Calculated properties

ZnS in the flat-layer P6_3/mmc-type hexagonal structure (planarity imposed), 50% of cation sites occupied by Cd (stress-free, one quasi-random Zn24Cd24S48 cell) was studied in PBEsol (remark: not checked against measurements), where its lattice constant a equals 4.156 Å and its lattice constant c equals 5.696 Å. Within PBEsol, zinc blende GaN with Zn on 25% of the cation sites and Sn on 25% of the cation sites (stress-free, one quasi-random Ga24Zn12Sn12N48 cell) (remark: not checked against measurements) is found to have a lattice constant a of 4.628 Å. layered hexagonal (held flat) Al0.75Sc0.25N with Mg on 8.33% of the cation sites and Si on 8.33% of the cation sites (stress-free, one quasi-random Al28Sc12Si4Mg4N48 cell) was studied in r²SCAN+rVV10 (remark: not checked against measurements), where its lattice constant a equals 3.400 Å and its lattice constant c equals 4.252 Å. Within LDA, Al<sub>0.67</sub>Sc<sub>0.33</sub>N in the flat-layer P6_3/mmc-type hexagonal structure (planarity imposed), 16.7% of cation sites occupied by Y (clamped to the wurtzite phase's (0001) plane at 0% biaxial strain, one quasi-random Al24Sc16Y8N48 cell) (remark: not checked against measurements) is found to have a lattice constant a of 3.392 Å and a lattice constant c of 4.540 Å. zb-ZnS:Cd with Cd on 33.3% of cation sites (stress-free, one quasi-random Zn32Cd16S48 cell) was studied in r²SCAN+rVV10 (remark: not checked against measurements), where its lattice constant a equals 5.525 Å. Within r2SCAN, layered hexagonal (held flat) ZnO with Na on 8.33% of the cation sites and compensating vacancies on 4.17% of the O sites (stress-free, one quasi-random Zn44Na4O46 cell) (remark: not checked against measurements) is found to have a lattice constant a of 3.459 Å and a lattice constant c of 4.445 Å. zb-ZnO:Co with Co on 4.17% of cation sites (stress-free, one quasi-random Zn46Co2O48 cell) was studied in r2SCAN (remark: not checked against measurements), where its lattice constant a equals 4.553 Å. Within HSE06, polar o-HfO<sub>2</sub> co-doped on the cation sublattice with Ca (6.25%) and Ta (12.5%) (stress-free, one quasi-random Hf26Ta4Ca2O64 cell) (remark: not checked against measurements) is found to have a lattice constant a of 5.249 Å, a lattice constant b of 5.029 Å and a lattice constant c of 5.078 Å.